Simulation summary

* TiSi3O8 (P3m1): LDA (remark: doubtful: it includes the strain energy of another functional's geometry) formation energy referenced to the P63/mmc phases of SiO<sub>2</sub> and TiO<sub>2</sub> 21.16 meV atom⁻¹
* O<sub>8</sub>SiTi<sub>3</sub> (No. 156): r²SCAN (remark: doubtful: the cell and its end members may not have kept one structure) formation energy referenced to the P63/mmc phases of SiO<sub>2</sub> and TiO<sub>2</sub> 15.14 meV atom⁻¹